First-principles data

1. Mo(110) slab with a p(2×1) array of O adatoms in threefold-coordinated hollows (½ monolayer), surface Mo atom (bonded to O and 10 Mo, and to O of the adsorbate; 1.1 Å below the adsorbate-free surface's top heavy atom) beside intact adsorbed MeSO3H, adsorption density 0.89 nm⁻²: PBEsol ΔSCF on r²SCAN+rVV10 geometries (remark: its lab check passed, but had no case like this; at best metastable, as a reacted form is lower) Mo 3d5/2 core-level binding energy relative to E_F (calibrated against one experimental peak) 228.16 eV, ΔBE(Mo 3d5/2) vs. the substrate peak 0.26 eV